Calculated properties

Calculations on Ta2Cr2C3 in C2/m with r²SCAN yield a shear modulus of 156 GPa and a Young's modulus of 379 GPa.
With r²SCAN, we obtain for Zr3InN in Cmcm a shear modulus of 79 GPa and a Young's modulus of 198 GPa.
With r²SCAN, we obtain for MgGaO(BO3) in Pnma a shear modulus of 82 GPa and a Young's modulus of 210 GPa.
With r²SCAN, we obtain for Hf2PdSb3 in P-4m2 a shear modulus of 39 GPa and a Young's modulus of 105 GPa.
With r²SCAN, we obtain for BaSr2AlO4F in I4/mcm a shear modulus of 61 GPa and a Young's modulus of 153 GPa.
With r2SCAN+rVV10, we obtain for InSbS2 in R-3m a shear modulus of 19 GPa and a Young's modulus of 52 GPa.
With r²SCAN, we obtain for LiSc3S4 in Cmmm a shear modulus of 60 GPa and a Young's modulus of 146 GPa.
With r²SCAN, we obtain for Heusler Co2TiAl in Fm-3m a shear modulus of 123 GPa and a Young's modulus of 299 GPa.